First-principles data

BiCuNi2O6 (Pnma, #62); r2SCAN+U+rVV10; theoretical density: 7.21 g/cm³
Cu3IrO5 (P2/m, #10); r2SCAN meta-GGA; E_f: -0.74 eV/atom